Calculated properties

The band of the O-Si stretch of SiH3 bonded to O (mixed with the Si-O stretch of O bonded to Hf and Si; symmetric Hf-O stretch of O bonded to Hf and Si; one mode per cell) at the reacting site after the step Hf-O-H* + SiH3(NiPr2) → Hf-O-SiH3* + HNiPr2 (earlier: HfCl4 binds at O-H and loses Cl as HCl, then H2O replaces the grafted group's Cl with OH, releasing HCl (three times)) on (101) surface of α-cristobalite SiO2 with 4.9 Q³ silanols/nm² (lateral cell size 1.6 nm²) was studied in DFT (PBEsol) (remark: the product may have lower forms), where its average interatomic distance in the bonds that stretch equals 1.644 Å.